Calculated properties

formula  system  theory  remark  result
Ti(OH)F2–OTi(OH)3 + H3O⁺(aq) (Ti–O acid hydrolysis, TiO2 cluster model)  3 further explicit waters, etchant at 1 mol/L, hydrolysis  LC-ωPBE-D3(BJ)/SMD//B3LYP-D4  this method missed its lab check; includes the metal's uptake of water; the metal may hold too few waters; forms with a further bridge, which can be much lower, were left out  free energy of the pre-reaction complex with respect to the isolated reactants at 25 °C -22.5 kJ mol⁻¹; Gibbs free energy of activation for Ti–O bond cleavage at 25 °C relative to the separated reactants 20.8 kJ mol⁻¹; relative Gibbs energy of the post-reaction complex (25 °C, separated reactants as zero) 8.8 kJ mol⁻¹
the aqueous cleavage of the Ge-H bond of GeH3-H by water (helped by NH3)  3 further explicit waters, etchant at 1 mol/L, direct path with no adduct  DLPNO-CCSD(T)/CBS//B3LYP-D4 plus ωB97M-V/SMD solvation  this method missed its lab check  free energy of the pre-reaction complex with respect to the isolated reactants at 25 °C 29.5 kJ mol⁻¹; Gibbs free energy of activation for Ge–O bond formation, Ge–H bond cleavage and H transfer at 25 °C relative to the separated reactants 165.1 kJ mol⁻¹; relative Gibbs energy of the post-reaction complex (25 °C, separated reactants as zero) 25.5 kJ mol⁻¹
H3PO4 attack on a SiF3-OSiH3 cluster representing SiO2 with Si–O bond rupture in aqueous medium  1 further explicit water, etchant at 1 mol/L, associative path  ωB97M-V/SMD//B3LYP-D4  this method missed its lab check  free energy of the pre-reaction complex with respect to the isolated reactants at 25 °C 23.1 kJ mol⁻¹; ΔG(INT1, adduct) at 25 °C relative to separated reactants 16.8 kJ mol⁻¹; Gibbs free energy of TS2 (Si–O bond formation) relative to the separated reactants at 25 °C 39.6 kJ mol⁻¹; G(INT2, adduct) − G(separated reactants) at 25 °C 31.4 kJ mol⁻¹; Int3 adduct free energy vs. free reactants (25 °C) 34.8 kJ mol⁻¹; free energy of the H-transfer transition state TS4 relative to the isolated reactants at 25 °C 43.7 kJ mol⁻¹
aqueous cleavage of the Si-Si bond of Si(OH)2-Si on an edge of a ten-atom silicon cage capped with H, as on a (100) face (a cluster model of silicon), by F⁻ with NH4⁺  3 further explicit waters, etchant at 1 mol/L, its parts already together, associative path  PBE0-D3(BJ)/SMD//B3LYP-D4  this method missed its lab check  free energy of the pre-reaction complex with respect to the isolated reactants at 25 °C 2.4 kJ mol⁻¹; ΔG of TS1 for Si-F bond formation at 25 °C with respect to the separate reactants 37.8 kJ mol⁻¹; ΔG(INT1, adduct) at 25 °C relative to separated reactants 26.6 kJ mol⁻¹; Gibbs free energy of TS2 (Si–Si bond cleavage) relative to the separated reactants at 25 °C 33.1 kJ mol⁻¹; ΔG of the second intermediate vs. separated reactants (bond broken, new group bound to the center, 25 °C) 17.6 kJ mol⁻¹; Gibbs free energy of TS3 (H transfer) relative to the separated reactants at 25 °C 24.8 kJ mol⁻¹
the aqueous cleavage of the Ga-N bond of Ga(NH2)2(NH3)-NHGa(NH2)2(NH3) (a cluster model of GaN) by H2O2 (keeping its O-O bond)  3 further explicit waters, etchant at 1 mol/L, a path on which the metal first binds the new group  ωB97M-V/C-PCM//B3LYP-D4  this method missed its lab check; includes the metal's uptake of water; the metal may hold too few waters; forms with a further bridge, which can be much lower, were left out  free energy of the pre-reaction complex with respect to the isolated reactants at 25 °C -97.0 kJ mol⁻¹; ΔG of TS1 for Ga-O bond formation at 25 °C with respect to the separate reactants -64.8 kJ mol⁻¹; G(intermediate) − G(separated reactants) at 25 °C (bond intact, new non-aqua ligand on the metal) -93.6 kJ mol⁻¹; Gibbs free energy of TS2 (Ga–N bond cleavage) relative to the separated reactants at 25 °C -61.1 kJ mol⁻¹; relative Gibbs energy of the post-reaction complex (25 °C, separated reactants as zero) -113.8 kJ mol⁻¹
hydrolysis of the Si-Si bond in Si(SiH3)F2-SiH3 (a cluster model of silicon) in aqueous solution  4 further explicit waters, in pure water, associative path  ωB97M-V/C-PCM//B3LYP-D4  this method missed its lab check  free energy of the pre-reaction complex with respect to the isolated reactants at 25 °C 29.9 kJ mol⁻¹; activation free energy ΔG‡ from the isolated reactants to TS1 at 25 °C (H transfer with formation of the Si-O bond) 48.4 kJ mol⁻¹; Gibbs energy of the addition intermediate at 25 °C measured from the isolated reactants 41.2 kJ mol⁻¹; ΔG(separated reactants → TS2) at 25 °C (H transfer with Si–Si bond breaking) 87.4 kJ mol⁻¹; relative Gibbs energy of the post-reaction complex (25 °C, separated reactants as zero) -99.8 kJ mol⁻¹
the aqueous cleavage of the Si-N bond of Si(NH2)F2-N(SiH3)2 (a cluster model of silicon nitride) by water (helped by NH3)  3 further explicit waters, etchant at 1 mol/L, associative path  LC-ωPBE-D3(BJ)/SMD//B3LYP-D4  this method missed its lab check  free energy of the pre-reaction complex with respect to the isolated reactants at 25 °C 30.5 kJ mol⁻¹; ΔG of TS1 for Si-O bond formation at 25 °C with respect to the separate reactants 35.4 kJ mol⁻¹; ΔG(INT1, adduct) at 25 °C relative to separated reactants 27.6 kJ mol⁻¹; G(INT2, adduct) − G(separated reactants) at 25 °C -18.9 kJ mol⁻¹; Gibbs free energy of TS3 (H transfer) relative to the separated reactants at 25 °C -13.9 kJ mol⁻¹; Int3 adduct free energy vs. free reactants (25 °C) -18.9 kJ mol⁻¹
aqueous-phase Si–Si bond scission by water (aided by NH3) in the Si(SiH3)2(OH)-SiH3 cluster model of Si  3 further explicit waters, etchant at 1 mol/L, direct path with no adduct  ωB97M-V/SMD//B3LYP-D4  this method missed its lab check  free energy of the pre-reaction complex with respect to the isolated reactants at 25 °C 20.5 kJ mol⁻¹; first-step activation free energy measured from the separated reactants (Si–O formation with Si–Si scission and H transfer, 25 °C) 65.8 kJ mol⁻¹; Gibbs energy with respect to the infinitely separated reactants of the intermediate with the bond cleaved and a new group attached to the centre at 25 °C 42.2 kJ mol⁻¹; G(TS2) − G(separated reactants) for H transfer at 25 °C 43.7 kJ mol⁻¹; relative Gibbs energy of the post-reaction complex (25 °C, separated reactants as zero) -73.7 kJ mol⁻¹
wet-etch step in which H3PO4 in water breaks the Si-C bond of the SiC or SiCO model cluster Si(OH)F2-CH2SiH3  3 further explicit waters, etchant at 1 mol/L, associative path  ωB97M-V/C-PCM//B3LYP-D4  this method missed its lab check  free energy of the pre-reaction complex with respect to the isolated reactants at 25 °C 18.1 kJ mol⁻¹; ΔG of TS1 for Si-O bond formation at 25 °C with respect to the separate reactants 36.1 kJ mol⁻¹; Gibbs energy of the addition intermediate at 25 °C measured from the isolated reactants 31.7 kJ mol⁻¹; TS2 free energy relative to the reactants at infinite separation (Si-C breaking, transfer of 2 H, T = 25 °C) 163.7 kJ mol⁻¹; relative Gibbs energy of the post-reaction complex (25 °C, separated reactants as zero) -53.6 kJ mol⁻¹
the aqueous oxidation of the Si-Si bond of SiH(SiH3)2-SiH3 (a cluster model of silicon) by HO2⁻  2 further explicit waters, etchant at 1 mol/L, multistep oxidation  DLPNO-CCSD(T)/CBS//B3LYP-D4 plus ωB97M-V/SMD solvation  this method missed its lab check  free energy of the pre-reaction complex with respect to the isolated reactants at 25 °C 32.3 kJ mol⁻¹; ΔG of TS1 for Si-O bond formation at 25 °C with respect to the separate reactants 39.0 kJ mol⁻¹; Gibbs free energy of the intermediate (bond intact) relative to the separated reactants at 25 °C 27.7 kJ mol⁻¹; Gibbs free energy change from the separate reactants to transition state 2 (Si–O bond formation, Si–Si and O–O bond rupture, H transfer) at 25 °C 47.5 kJ mol⁻¹; relative Gibbs energy of the post-reaction complex (25 °C, separated reactants as zero) -486.2 kJ mol⁻¹
the aqueous cleavage of the Si-Si bond of SiH(OH)2-SiH3 (a cluster model of silicon) by HF2⁻ with NH4⁺  3 further explicit waters, etchant at 1 mol/L, its parts already together, associative path  ωB97M-V/SMD//B3LYP-D4  this method missed its lab check  free energy of the pre-reaction complex with respect to the isolated reactants at 25 °C 15.2 kJ mol⁻¹; ΔG of TS1 for Si-F bond formation at 25 °C with respect to the separate reactants 47.0 kJ mol⁻¹; ΔG(INT1, adduct) at 25 °C relative to separated reactants 38.1 kJ mol⁻¹; Gibbs free energy of TS2 (Si–Si bond cleavage) relative to the separated reactants at 25 °C 58.9 kJ mol⁻¹; ΔG of the second intermediate vs. separated reactants (bond broken, new group bound to the center, 25 °C) 40.7 kJ mol⁻¹; relative Gibbs energy of the post-reaction complex (25 °C, separated reactants as zero) -119.0 kJ mol⁻¹
the aqueous cleavage of the Si-H bond of Si(OSiH3)(SiH3)2-H (a cluster model of silicon's native oxide) by acid hydrolysis with H3O⁺  3 further explicit waters, etchant at 1 mol/L, direct path with no adduct  ωB97M-V/C-PCM//B3LYP-D4  this method missed its lab check; probably too high, as the hydronium must stay beside the bond  free energy of the pre-reaction complex with respect to the isolated reactants at 25 °C 48.1 kJ mol⁻¹; relative Gibbs energy of the post-reaction complex (25 °C, separated reactants as zero) -20.8 kJ mol⁻¹
Si-O bond cleavage of cluster Si(CF3)(OH)2-OSiH3 (modelling a low-k film or a silane monolayer) by aqueous HF with H3O⁺  3 further explicit waters, etchant at 1 mol/L, its parts already together, associative path  PBE0-D3(BJ)/SMD//B3LYP-D4  this method missed its lab check  free energy of the pre-reaction complex with respect to the isolated reactants at 25 °C 20.4 kJ mol⁻¹; activation free energy ΔG‡ from the isolated reactants to TS1 at 25 °C (H transfer with formation of the Si-F bond) 44.0 kJ mol⁻¹; ΔG(INT1, adduct) at 25 °C relative to separated reactants 27.3 kJ mol⁻¹; G(INT2, adduct) − G(separated reactants) at 25 °C 34.7 kJ mol⁻¹; ΔG(separated reactants → Si-O cleavage TS3) at 25 °C 38.7 kJ mol⁻¹; relative Gibbs energy of the post-reaction complex (25 °C, separated reactants as zero) 17.1 kJ mol⁻¹
cleavage of the Si–O bond of Si(OH)F2-OH by H3PO4 in the presence of H3O⁺ in water  3 further explicit waters, etchant at 1 mol/L, its parts already together, associative path  LC-ωPBE-D3(BJ)/SMD//B3LYP-D4  this method missed its lab check  free energy of the pre-reaction complex with respect to the isolated reactants at 25 °C 31.0 kJ mol⁻¹; ΔG of TS1 for Si-O bond formation at 25 °C with respect to the separate reactants 47.4 kJ mol⁻¹; ΔG(INT1, adduct) at 25 °C relative to separated reactants 21.8 kJ mol⁻¹; G(TS2) − G(separated reactants) for H transfer at 25 °C 41.6 kJ mol⁻¹; G(INT2, adduct) − G(separated reactants) at 25 °C 35.5 kJ mol⁻¹; ΔG(separated reactants → Si-O cleavage TS3) at 25 °C 46.5 kJ mol⁻¹
reaction of the NH2O⁻ ion with SiH2(GeH3)-H (a cluster model of SiGe) in water that breaks the Si-H bond  3 further explicit waters, etchant at 1 mol/L, associative path  PBE0-D3(BJ)/SMD//B3LYP-D4  this method missed its lab check  free energy of the pre-reaction complex with respect to the isolated reactants at 25 °C 29.4 kJ mol⁻¹; Gibbs energy of the addition intermediate at 25 °C measured from the isolated reactants 7.1 kJ mol⁻¹; ΔG(TS2, Si–H cleavage + H transfer) vs. separated reactants at 25 °C 69.0 kJ mol⁻¹; relative Gibbs energy of the post-reaction complex (25 °C, separated reactants as zero) -41.8 kJ mol⁻¹
the aqueous cleavage of the Sn-O bond of SnF3-OSi(OH)3 (a cluster model of a silicate of Sn) by acid hydrolysis with H3O⁺  3 further explicit waters, etchant at 1 mol/L, hydrolysis  LC-ωPBE-D3(BJ)/SMD//B3LYP-D4  this method missed its lab check; includes the metal's uptake of water; the metal may hold too few waters; forms with a further bridge, which can be much lower, were left out  free energy of the pre-reaction complex with respect to the isolated reactants at 25 °C -79.8 kJ mol⁻¹; Gibbs free energy of activation for Sn–O bond cleavage at 25 °C relative to the separated reactants -24.1 kJ mol⁻¹; relative Gibbs energy of the post-reaction complex (25 °C, separated reactants as zero) -73.5 kJ mol⁻¹
attack of aqueous F⁻, accompanied by NH4⁺, on SiGe (modeled by the SiH2(OH)-GeH3 cluster) with rupture of the Si–Ge bond  3 further explicit waters, etchant at 1 mol/L, its parts already together, associative path  ωB97M-V/SMD//B3LYP-D4  this method missed its lab check  free energy of the pre-reaction complex with respect to the isolated reactants at 25 °C 17.7 kJ mol⁻¹; ΔG of TS1 for Si-F bond formation at 25 °C with respect to the separate reactants 37.5 kJ mol⁻¹; ΔG(INT1, adduct) at 25 °C relative to separated reactants 28.8 kJ mol⁻¹; Gibbs free energy of TS2 (Si–Ge bond cleavage) relative to the separated reactants at 25 °C 33.6 kJ mol⁻¹; ΔG of the second intermediate vs. separated reactants (bond broken, new group bound to the center, 25 °C) 21.2 kJ mol⁻¹; Gibbs free energy of TS3 (H transfer) relative to the separated reactants at 25 °C 23.5 kJ mol⁻¹
breaking of the Si-Ge bond in a cluster model of SiGe, SiH2(GeH3)-GeH3, on reaction with F⁻ in the aqueous phase  4 further explicit waters, etchant at 1 mol/L, associative path  LC-ωPBE-D3(BJ)/SMD//B3LYP-D4  this method missed its lab check  free energy of the pre-reaction complex with respect to the isolated reactants at 25 °C 25.8 kJ mol⁻¹; ΔG of TS1 for Si-F bond formation at 25 °C with respect to the separate reactants 59.8 kJ mol⁻¹; ΔG(INT1, adduct) at 25 °C relative to separated reactants 57.6 kJ mol⁻¹; ΔG of the second intermediate vs. separated reactants (bond broken, new group bound to the center, 25 °C) 88.4 kJ mol⁻¹; relative free energy ΔG of the bond-cleaved intermediate Int3 bearing a new group on the centre at 25 °C (separated reactants taken as zero) 89.8 kJ mol⁻¹; free energy of the H-transfer transition state TS4 relative to the isolated reactants at 25 °C 95.1 kJ mol⁻¹
HCl attack on a Ti(OH)2F-OTi(OH)3 cluster representing TiO2 with Ti–O bond rupture in aqueous medium  3 further explicit waters, etchant at 1 mol/L, its parts already together, a path on which the metal first binds the new group  ωB97M-V/SMD//B3LYP-D4  this method missed its lab check; includes the metal's uptake of water; the metal may hold too few waters; forms with a further bridge, which can be much lower, were left out  free energy of the pre-reaction complex with respect to the isolated reactants at 25 °C -43.6 kJ mol⁻¹; ΔG of TS1 for Ti-Cl bond formation at 25 °C with respect to the separate reactants -1.7 kJ mol⁻¹; G(intermediate) − G(separated reactants) at 25 °C (bond intact, new non-aqua ligand on the metal) -35.8 kJ mol⁻¹; Gibbs free energy of TS2 (Ti–O bond cleavage) relative to the separated reactants at 25 °C -3.7 kJ mol⁻¹; relative Gibbs energy of the post-reaction complex (25 °C, separated reactants as zero) -19.3 kJ mol⁻¹
Si–O scission (cluster: Si(CH3)F2-OSiH3, model for: low-k OSG, etchant: aq. HF2⁻)  3 further explicit waters, etchant at 1 mol/L, associative path  ωB97M-V/SMD//B3LYP-D4  this method missed its lab check  free energy of the pre-reaction complex with respect to the isolated reactants at 25 °C 27.7 kJ mol⁻¹; ΔG of TS1 for Si-F bond formation at 25 °C with respect to the separate reactants 37.3 kJ mol⁻¹; ΔG(INT1, adduct) at 25 °C relative to separated reactants 21.4 kJ mol⁻¹; G(INT2, adduct) − G(separated reactants) at 25 °C 34.8 kJ mol⁻¹; relative Gibbs energy of the post-reaction complex (25 °C, separated reactants as zero) 8.3 kJ mol⁻¹
H2SO5-mediated oxidation of the silicon model compound Si(SiH3)2(OH)–H at the Si–H bond in aqueous solution  3 further explicit waters, etchant at 1 mol/L, its parts already together, multistep oxidation  ωB97M-V/SMD//B3LYP-D4  this method missed its lab check  free energy of the pre-reaction complex with respect to the isolated reactants at 25 °C 17.6 kJ mol⁻¹; Gibbs energy change at 25 °C on going from the separated reactants to transition state 1 (Si-O formation accompanied by 2 H transfers) 59.8 kJ mol⁻¹; Gibbs energy of the addition intermediate at 25 °C measured from the isolated reactants 36.5 kJ mol⁻¹; free-energy barrier height of TS2 vs. free reactants (H–O made, Si–H and O–O broken, 2 H transferred), 25 °C 119.4 kJ mol⁻¹; relative Gibbs energy of the post-reaction complex (25 °C, separated reactants as zero) -427.5 kJ mol⁻¹
breaking of the Mo-O bond in a cluster model of MoO3, MoO2(OH)-OMoO2OH, on reaction with F⁻ in the aqueous phase  4 further explicit waters, etchant at 1 mol/L, a path on which the metal first binds the new group  ωB97M-V/C-PCM//B3LYP-D4  this method missed its lab check; includes the metal's uptake of water; the metal may hold too few waters; forms with a further bridge, which can be much lower, were left out  free energy of the pre-reaction complex with respect to the isolated reactants at 25 °C -66.2 kJ mol⁻¹; activation free energy ΔG‡ from the isolated reactants to TS1 at 25 °C (H transfer with formation of the Mo-F bond) -39.6 kJ mol⁻¹; G(intermediate) − G(separated reactants) at 25 °C (bond intact, new non-aqua ligand on the metal) -85.2 kJ mol⁻¹; ΔG(TS2, Mo–O cleavage + H transfer) vs. separated reactants at 25 °C -36.7 kJ mol⁻¹; relative Gibbs energy of the post-reaction complex (25 °C, separated reactants as zero) -70.8 kJ mol⁻¹
cleavage of B-O in BF2-OSi(OH)3 (cluster model for borosilicate glass) by HF alongside H3PO4, in water  3 further explicit waters, etchant at 1 mol/L, its parts already together, associative path  ωB97M-V/SMD//B3LYP-D4  this method missed its lab check  free energy of the pre-reaction complex with respect to the isolated reactants at 25 °C 17.3 kJ mol⁻¹; ΔG(INT1, adduct) at 25 °C relative to separated reactants -42.5 kJ mol⁻¹; G(INT2, adduct) − G(separated reactants) at 25 °C -26.2 kJ mol⁻¹; relative Gibbs energy of the post-reaction complex (25 °C, separated reactants as zero) -32.1 kJ mol⁻¹
rupture of the Si–N linkage of SiH(OH)2-NHSiH3, a molecular model of silicon nitride, by HF together with HCl in aqueous medium  3 further explicit waters, etchant at 1 mol/L, its parts already together, associative path  ωB97M-V/SMD//B3LYP-D4  this method missed its lab check  free energy of the pre-reaction complex with respect to the isolated reactants at 25 °C 5.2 kJ mol⁻¹; activation free energy ΔG‡ from the isolated reactants to TS1 at 25 °C (H transfer with formation of the Si-F bond) 22.2 kJ mol⁻¹; Gibbs energy of the addition intermediate at 25 °C measured from the isolated reactants -29.2 kJ mol⁻¹; Gibbs free energy of TS2 (Si–N bond cleavage) relative to the separated reactants at 25 °C -23.3 kJ mol⁻¹; relative Gibbs energy of the post-reaction complex (25 °C, separated reactants as zero) -77.4 kJ mol⁻¹
silicon nitride wet-etch step in which H2O cleaves the Si-N bond of the model cluster Si(NH2)3-NH2 in aqueous solution  1 further explicit water, in pure water, associative path  DLPNO-CCSD(T)/CBS//B3LYP-D4 plus ωB97M-V/SMD solvation  this method missed its lab check  free energy of the pre-reaction complex with respect to the isolated reactants at 25 °C 16.9 kJ mol⁻¹; Gibbs energy change at 25 °C on going from the separated reactants to transition state 1 (Si-O formation accompanied by 2 H transfers) 98.2 kJ mol⁻¹; Gibbs energy of the addition intermediate at 25 °C measured from the isolated reactants 5.4 kJ mol⁻¹; relative Gibbs energy of the post-reaction complex (25 °C, separated reactants as zero) -36.0 kJ mol⁻¹
Si–Si bond cleavage by aqueous NH2O⁻ at the (111)-like SiH-Si corner site of the H-terminated Si10 cage cluster  3 further explicit waters, etchant at 1 mol/L, associative path  ωB97M-V/SMD//B3LYP-D4  this method missed its lab check  free energy of the pre-reaction complex with respect to the isolated reactants at 25 °C 22.3 kJ mol⁻¹; ΔG of TS1 for Si-O bond formation at 25 °C with respect to the separate reactants 31.3 kJ mol⁻¹; ΔG(INT1, adduct) at 25 °C relative to separated reactants 6.5 kJ mol⁻¹; ΔG of the second intermediate vs. separated reactants (bond broken, new group bound to the center, 25 °C) 39.6 kJ mol⁻¹; Gibbs free energy of TS3 (H transfer) relative to the separated reactants at 25 °C 69.2 kJ mol⁻¹; relative Gibbs energy of the post-reaction complex (25 °C, separated reactants as zero) -36.3 kJ mol⁻¹
breaking of the silicon–silicon bond in Si(OH)3-Si(SiH3)2GeH3 (a molecular model of SiGe) by the HF2⁻ ion in water  3 further explicit waters, etchant at 1 mol/L, associative path  ωB97M-V/SMD//B3LYP-D4  this method missed its lab check  free energy of the pre-reaction complex with respect to the isolated reactants at 25 °C 5.9 kJ mol⁻¹; activation free energy ΔG‡ from the isolated reactants to TS1 at 25 °C (H transfer with formation of the Si-F bond) 34.2 kJ mol⁻¹; ΔG(INT1, adduct) at 25 °C relative to separated reactants 23.1 kJ mol⁻¹; Gibbs free energy of TS2 (Si–Si bond cleavage) relative to the separated reactants at 25 °C 30.5 kJ mol⁻¹; ΔG of the second intermediate vs. separated reactants (bond broken, new group bound to the center, 25 °C) 1.8 kJ mol⁻¹; Gibbs free energy of TS3 (H transfer) relative to the separated reactants at 25 °C 15.0 kJ mol⁻¹
the aqueous cleavage of the Sc-N bond of Sc(OH)F(H2O)-NHSc(OH)2(H2O) (a cluster model of ScN) by HCl  3 further explicit waters, etchant at 1 mol/L, its parts already together, a path on which the metal first binds the new group  LC-ωPBE-D3(BJ)/SMD//B3LYP-D4  this method missed its lab check; includes the metal's uptake of water; the metal may hold too few waters; forms with a further bridge, which can be much lower, were left out  free energy of the pre-reaction complex with respect to the isolated reactants at 25 °C -122.1 kJ mol⁻¹; ΔG of TS1 for Sc-Cl bond formation at 25 °C with respect to the separate reactants -86.7 kJ mol⁻¹; G(intermediate) − G(separated reactants) at 25 °C (bond intact, new non-aqua ligand on the metal) -128.6 kJ mol⁻¹; ΔG(TS2, Sc–N cleavage + H transfer) vs. separated reactants at 25 °C -77.0 kJ mol⁻¹; relative Gibbs energy of the post-reaction complex (25 °C, separated reactants as zero) -183.3 kJ mol⁻¹
aqueous reaction Si(NH2)2(OH)-NHSiH3 + F⁻ (Si–N cleavage, SiN_x cluster model)  4 further explicit waters, etchant at 1 mol/L, associative path  PBE0-D3(BJ)/SMD//B3LYP-D4  this method missed its lab check  free energy of the pre-reaction complex with respect to the isolated reactants at 25 °C 6.0 kJ mol⁻¹; ΔG of TS1 for Si-F bond formation at 25 °C with respect to the separate reactants 46.7 kJ mol⁻¹; ΔG(INT1, adduct) at 25 °C relative to separated reactants 27.7 kJ mol⁻¹; G(TS2) − G(separated reactants) for H transfer at 25 °C 55.4 kJ mol⁻¹; G(INT2, adduct) − G(separated reactants) at 25 °C 54.6 kJ mol⁻¹; relative Gibbs energy of the post-reaction complex (25 °C, separated reactants as zero) 1.0 kJ mol⁻¹
Si(CH2NH2)(OH)2-OSiH3 + H3PO4 Si-O bond-cleavage step in water, on a cluster model of a low-κ film or silane monolayer  3 further explicit waters, etchant at 1 mol/L, associative path  ωB97M-V/SMD//B3LYP-D4  this method missed its lab check  free energy of the pre-reaction complex with respect to the isolated reactants at 25 °C -37.9 kJ mol⁻¹; ΔG of TS1 for Si-O bond formation at 25 °C with respect to the separate reactants -11.7 kJ mol⁻¹; Gibbs energy of the addition intermediate at 25 °C measured from the isolated reactants -20.2 kJ mol⁻¹; ΔG(TS2, Si–O cleavage + H transfer) vs. separated reactants at 25 °C 11.9 kJ mol⁻¹; relative Gibbs energy of the post-reaction complex (25 °C, separated reactants as zero) -28.7 kJ mol⁻¹
the aqueous oxidation of the Ge-Si bond of Ge(SiH3)2(OH)-SiH3 (a cluster model of SiGe) by H2O2 with F⁻  3 further explicit waters, etchant at 1 mol/L, its parts already together, multistep oxidation  PBE0-D3(BJ)/SMD//B3LYP-D4  this method missed its lab check  free energy of the pre-reaction complex with respect to the isolated reactants at 25 °C 6.5 kJ mol⁻¹; ΔG of TS1 for Si-F bond formation at 25 °C with respect to the separate reactants 44.3 kJ mol⁻¹; Gibbs free energy of the first intermediate (bond intact) relative to the separated reactants at 25 °C 13.8 kJ mol⁻¹; G_IM2 − ΣG(isolated reactants) at 25 °C (bond-cleaved intermediate with the vacated site unoccupied) 23.0 kJ mol⁻¹; ΔG_IM3 relative to the separated reactants, broken bond left unreplaced, 25 °C 17.9 kJ mol⁻¹; ΔG(isolated reactants → Si–F cleavage TS4) at 25 °C 62.6 kJ mol⁻¹
the aqueous cleavage of the Ge-H bond of Ge(GeH3)3-H (a cluster model of germanium) by water (helped by H3PO4)  3 further explicit waters, etchant at 1 mol/L, direct path with no adduct  LC-ωPBE-D3(BJ)/SMD//B3LYP-D4  this method missed its lab check  free energy of the pre-reaction complex with respect to the isolated reactants at 25 °C 23.1 kJ mol⁻¹; Gibbs free energy of activation for Ge–O bond formation, Ge–H bond cleavage and 3 H transfers at 25 °C relative to the separated reactants 157.2 kJ mol⁻¹; relative Gibbs energy of the post-reaction complex (25 °C, separated reactants as zero) 31.5 kJ mol⁻¹